H at an interstitial site in amorphous Ga-Zn oxide (Ga:Zn = 1:5 at. ratio), 150-atom sample no. 3 | hybrid DFT (HSE06) (remark: a learned potential made the glass; the activation energy is too high, to judge by measurements) | migration energy for long-range transport measured from the global-minimum site, charge state +1: 1.01 eV
oxygen vacancy in amorphous mixed In–Ga oxide, metal ratio In:Ga = 1:5, mean over samples | HISS (remark: a learned potential made the glass; not checked against measurements) | migration energy for long-range transport measured from the global-minimum site, charge state +2: 1.67 eV
oxygen vacancy, amorphous InGaZnO4, 3 K/ps cooling, mean over samples | HSE06 (relaxed in HSE06) (remark: a learned potential made the glass; not checked against measurements) | migration energy for long-range transport measured from the global-minimum site, charge state +2: 1.61 eV
hydrogen interstitial (H_i) in a-In-Ga-Zn-O with In:Ga:Zn = 10:1:1, mean over samples | HSE06 (relaxed in HSE06) (remark: a learned potential made the glass; the activation energy is too high, to judge by measurements) | migration energy for long-range transport measured from the global-minimum site, charge state +1: 1.51 eV
an O vacancy in amorphous Ga-Zn oxide (Ga:Zn = 2:1), 168-atom sample no. 1 | DD-PBE0 (remark: a learned potential made the glass; not checked against measurements) | migration energy for long-range transport measured from the global-minimum site, charge state +2: 2.14 eV
oxygen vacancy in amorphous mixed In–Zn oxide, metal ratio In:Zn = 2:1, 168-atom sample no. 1 | HSE06 (relaxed in HSE06) (remark: a learned potential made the glass; not checked against measurements) | migration energy for long-range transport measured from the global-minimum site, charge state +2: 0.91 eV
H at an interstitial site in amorphous Ga-Zn oxide (Ga:Zn = 5:1 at. ratio), 174-atom sample no. 8 | hybrid DFT (HSE06) (remark: a learned potential made the glass; the activation energy is too high, to judge by measurements) | migration energy for long-range transport measured from the global-minimum site, charge state +1: 1.41 eV
H at an interstitial site in amorphous In-Ga oxide (In:Ga = 1:1 at. ratio), 180-atom sample no. 3 | DFT (r2SCAN) (remark: a learned potential made the glass; the activation energy is too high, to judge by measurements) | migration energy for long-range transport measured from the global-minimum site, charge state +1: 1.54 eV
an O vacancy in amorphous In-Ga-Zn oxide (In:Ga:Zn = 1:4:1), 174-atom sample no. 8 | HISS (remark: a learned potential made the glass; not checked against measurements) | migration energy for long-range transport measured from the global-minimum site, charge state +2: 1.74 eV
oxygen vacancy in amorphous Ga2O3, 180-atom sample no. 7 | DD-PBE0 (remark: a learned potential made the glass; not checked against measurements; corrected for the glass's own relaxation) | migration energy for long-range transport measured from the global-minimum site, charge state +2: 1.76 eV
hydrogen interstitial (H_i) in a-In-Ga-Zn-O with In:Ga:Zn = 2:1:3, 162-atom sample no. 1 | hybrid DFT (HSE06) (remark: a learned potential made the glass; the activation energy is too high, to judge by measurements) | migration energy for long-range transport measured from the global-minimum site, charge state +1: 1.50 eV
oxygen vacancy in amorphous mixed In–Ga oxide, metal ratio In:Ga = 1:2, 180-atom sample no. 1 | hybrid DFT (HSE06) (remark: a learned potential made the glass; not checked against measurements; a lower path may be missing) | migration energy for long-range transport measured from the global-minimum site, charge state +2: 1.43 eV
interstitial H in amorphous In-Ga-Zn oxide (In:Ga:Zn = 5:1:6), mean over samples | DD-PBE0 (remark: a learned potential made the glass; the activation energy is too high, to judge by measurements) | migration energy for long-range transport measured from the global-minimum site, charge state +1: 1.17 eV
hydrogen interstitial (H_i) in a-In-Ga-Zn-O with In:Ga:Zn = 1:3:6, 154-atom sample no. 1 | hybrid DFT (HSE06) (remark: a learned potential made the glass; the activation energy is too high, to judge by measurements) | migration energy for long-range transport measured from the global-minimum site, charge state +1: 1.36 eV
oxygen vacancy in amorphous mixed In–Ga oxide, metal ratio In:Ga = 2:1, 180-atom sample no. 2 | DD-PBE0 (remark: a learned potential made the glass; not checked against measurements; the highest saddle's energy is only estimated) | migration energy for long-range transport measured from the global-minimum site, charge state +2: 1.30 eV
hydrogen interstitial (H_i) in a-In-Ga-Zn-O with In:Ga:Zn = 2:2:1, 168-atom sample no. 4 | HSE06 (relaxed in HSE06) (remark: a learned potential made the glass; the activation energy is too high, to judge by measurements) | migration energy for long-range transport measured from the global-minimum site, charge state +1: 1.27 eV
interstitial H in amorphous In-Zn oxide (In:Zn = 1:3), 153-atom sample no. 6 | HSE06 (relaxed in HSE06) (remark: a learned potential made the glass; the activation energy is too high, to judge by measurements) | migration energy for long-range transport measured from the global-minimum site, charge state +1: 1.56 eV
interstitial H in amorphous In-Ga-Zn oxide (In:Ga:Zn = 1:1:2), 162-atom sample no. 6 | DD-PBE0 (remark: a learned potential made the glass; the activation energy is too high, to judge by measurements) | migration energy for long-range transport measured from the global-minimum site, charge state +1: 1.34 eV
hydrogen interstitial (H_i) in a-In-Ga-Zn-O with In:Ga:Zn = 1:3:2, 168-atom sample no. 1 | hybrid DFT (HSE06) (remark: a learned potential made the glass; the activation energy is too high, to judge by measurements) | migration energy for long-range transport measured from the global-minimum site, charge state +1: 1.40 eV
O vacancy in amorphous In–Ga–Zn–O with a cation ratio In:Ga:Zn of 3:2:1, 174-atom sample no. 4 | DFT (r2SCAN) (remark: a learned potential made the glass; not checked against measurements; corrected for the glass's own relaxation; a lower path may be missing) | migration energy for long-range transport measured from the global-minimum site, charge state +2: 1.50 eV
an O vacancy in amorphous In-Ga-Zn oxide (In:Ga:Zn = 3:1:1), 168-atom sample no. 2 | DD-PBE0 (remark: a learned potential made the glass; not checked against measurements) | migration energy for long-range transport measured from the global-minimum site, charge state +2: 1.72 eV
O vacancy in amorphous In–Ga–Zn–O with a cation ratio In:Ga:Zn of 4:2:3, mean over samples | HSE06 (relaxed in HSE06) (remark: a learned potential made the glass; not checked against measurements) | migration energy for long-range transport measured from the global-minimum site, charge state +2: 1.45 eV
oxygen vacancy in amorphous mixed In–Zn oxide, metal ratio In:Zn = 1:2, mean over samples | DFT (r2SCAN) (remark: a learned potential made the glass; not checked against measurements) | migration energy for long-range transport measured from the global-minimum site, charge state +2: 1.21 eV